Ag2 Li1 Pt5 (I4/mmm) by PBEsol => computed band-gap energy 0.00 eV
S2 Se2 Sn1 Ti1 (C2/m) by vdW-DF3-opt2 => computed band-gap energy 0.00 eV
Ga1 Re5 (Cmmm) by HSE06 => computed band-gap energy 0.00 eV
Lu1 O4 P1 (P4/nbm) by HSE06 => computed band-gap energy 6.51 eV; vs experiment: Lu1 O4 P1 (I41/amd): band gap 8.27 eV (approximate)
Al1 N4 Nb1 Ti2 (R3m), fixed CrTi<sub>2</sub>NbN<sub>4</sub> cell by r²SCAN => computed band-gap energy 0.00 eV
Ba1 O6 Pb1 Ti2 (Amm2), ε_[010] = +2.4%, uniaxial by HSE03 => computed band-gap energy 3.52 eV
C2 Ge3 Hf2 Si3 (R3m) by MS2 => computed band-gap energy 0.00 eV
Tl2ZnF4 (I4/mmm), +2% biaxial strain in the (001) plane by GLLB-SC => computed band-gap energy 6.59 eV
Hg7Se5Te2 (R3m), +1.5% biaxial strain in the (0001) plane by HSE06 => computed band-gap energy 0.00 eV
Ag4 Au5 Cu1 (P2/m) by optB88-vdW => computed band-gap energy 0.00 eV
Cs2 O2 Pd1 (Immm) by PBEsol+DMFT => computed band-gap energy 1.38 eV
Mg2SiGeP2As2 (C2), C2 order with 67% unlike pairs by r²SCAN => computed band-gap energy 1.59 eV
In3AlN4 (Cm) by PBEsol => computed band-gap energy 0.36 eV
Ru4Cu2NiAl7 (C2/m) by HISS => computed band-gap energy 0.00 eV
Nb5 S2 (I4/mmm) by HSE06+D3(BJ) => computed band-gap energy 0.00 eV
Mo1 Pt2 (Immm), -2% biaxial strain parallel to (010) by PBEsol => computed band-gap energy 0.00 eV